[DFT-r2SCAN] AmSr2O4 (space group Pbam, no. 55): splitting between the top valence band and the next same-spin band = 0.00 eV
[r²SCAN+rVV10] NbNa3Br7 (space group Cm, no. 8): splitting between the top valence band and the next same-spin band = 1.32 eV